DFT results

Within PBEsol ΔSCF on r2SCAN geometries, the Be–Mg complex (Be_Si–Mg_Si) in 4H-SiC (4H polytype, charge -2, on the Si site with 4 C at 1.88 to 1.89 Å, atom: Mg with 4 C at 2.07 to 2.18 Å, part of the defect) (remark: such values missed their lab check, which had only other elements; the ground state's spin is unsure; the frozen core may make Mg's shifts 10 to 20% too large; less sure, as charge may have moved towards the hole) is found to have a core-level Mg 2p binding-energy shift (relative to Mg on Si's site at charge -2) of 0.56 eV. The Mg–Si complex (Mg_In–Si_In) in zinc-blende InP (charge 0, atom: Mg with 4 P at 2.49 to 2.58 Å, part of the defect) was studied in HSE06 ΔSCF on r2SCAN geometries (remark: such values missed their lab check, which had only other elements; one k-point can split like atoms by about 0.3 eV; the frozen core may make Mg's shifts 10 to 20% too large), where its core-level Mg 2p binding-energy shift (relative to Mg on In's site at charge -1) equals 0.40 eV. Os on the Mg site in MgO [Fm-3m] (charge 0, atom: Mg with 6 O at 2.10 to 2.11 Å, 3.0 Å from the defect) was studied in PBEsol ΔSCF on r2SCAN geometries (remark: such values missed their lab check, which had only other elements; the frozen core may make Mg's shifts 10 to 20% too large), where its core-level Mg 2p binding-energy shift (relative to the perfect crystal) equals 0.02 eV. The Mg–H complex (Mg_B–H_i) in h-BN [P63/mmc] (at the measured lattice, charge 0, atom: Mg with 4 N at 1.91 to 2.16 Å and 1 H at 2.00 Å, part of the defect) was studied in PBEsol ΔSCF on r2SCAN geometries (remark: such values missed their lab check, which had only other elements; the frozen core may make Mg's shifts 10 to 20% too large), where its core-level Mg 2p binding-energy shift (relative to Mg on B's site at charge -1) equals 2.36 eV.